First-principles data

According to DFT-HSE06, Pd_{Sn} in ordered inverse spinel Zn2SnO4 (space group P4_122, No. 91) (remark: a charge may not be stable; the carriers may be the host's own) has a most positive stable charge of 2 e. At the r2SCAN with HSE06 band edges level, Mo on In's site in InAl3P4 (space group P-43m) (an ordered alloy) (remark: a further charge may be stable) shows a most positive stable charge of 1 e and a lowest value of q among the stable charge states of -1 e. According to DFT-HSE06, vanadium (V, which isn't a vacancy) on Al's site in InAl3As4 (space group P-43m) (an ordered alloy) (remark: this method missed its lab check) has a most positive stable charge of 0.00 e and a lowest value of q among the stable charge states of -1 e. According to r2SCAN with HSE06 band edges, Hf_{Zn} in ordered Mg0.125Zn0.875Se (space group F-43m, No. 216) (ordered alloy, Wyckoff position 4b, coordinated by 4 Se at an average distance of 2.47 Å) (remark: a lower state may be missing; a further charge may be stable) has a most positive stable charge of 2 e and a lowest value of q among the stable charge states of 0.00 e. According to DD-RSH-CAM, Ta_{Al} in ordered AlSb0.125As0.875 (space group F-43m, No. 216) (ordered alloy, 16e site, CN = 4 (As), mean bond 2.48 Å) (remark: a charge may not be stable) has a most positive stable charge of 2 e. At the DD-RSH-CAM level, Ag_{i} in ordered Ga0.25Al0.75P (space group P-43m, No. 215) (ordered phase of the alloy) (remark: a lower state may be missing; this method missed its lab check) shows a most positive stable charge of 1 e and a lowest value of q among the stable charge states of -1 e. According to r2SCAN with HSE06 band edges, Cu_{Al} in ordered Ga0.75Al0.25P (space group P-43m, No. 215) (ordered phase of the alloy) (remark: a charge may not be stable; this method missed its lab check) has a most positive stable charge of 1 e. According to DD-RSH-CAM, Nb on Zn's site in zinc-blende ZnS (space group F-43m) has a most positive stable charge of 3 e and a lowest value of q among the stable charge states of 0.00 e. At the r2SCAN+rVV10 with HSE06 band edges level, Sr_{Ga} in Ga1 Sb1 (remark: this method missed its lab check) shows a most positive stable charge of 1 e and a lowest value of q among the stable charge states of -1 e. According to DD-RSH-CAM, Pb on In's site in InAlP2 (space group P-4m2) (remark: this method missed its lab check) has a most positive stable charge of 1 e and a lowest value of q among the stable charge states of -1 e. According to r2SCAN with HSE06 band edges, Li_{La} in rhombohedral perovskite LaAlO3 (remark: a further charge may be stable) has a most positive stable charge of 0.00 e and a lowest value of q among the stable charge states of -2 e. According to r2SCAN+rVV10 with HSE06 band edges, Si_{i} in ordered Mg0.75Cd0.25Te (space group P-43m, No. 215) (ordered phase of the alloy) (remark: a lower state may be missing; the guest may have taken a host atom's site; a further charge may be stable) has a most positive stable charge of 4 e.